DFT results

one C atom on free-standing graphene with a divacancy whose 4 rim atoms are replaced by N and O in turn; RPBE-D3(0) on r2SCAN+rVV10 geometries (remark: r2SCAN+rVV10 missed the one such barrier measured; only between two bound sites, not for getting free; assumes that the spin changes freely; leaving the opening costs more; changing places with one of the sheet's atoms may be far easier; partly strain, at r2SCAN+rVV10's lattice constant); barrier to pass through the sheet from where it lands 1.25 eV